r²SCAN gives a free-standing 1.14 nm thick (001) film of TaP (I41md) (8 atomic layers, unlike faces with the top one Ta-terminated, with 9 O atoms/nm² adsorbed in an ordered layer on the top face, 300 K, current along the more conductive in-plane <100> axis, by projection on atomic spheres) a share of the ballistic conductance (layer 6 from the top, P) of 2.2 %, a share of the ballistic conductance (layer 7 from the top, Ta) of 17.7 % and a share of the ballistic conductance (layer 8 from the top, P) of 10.2 %.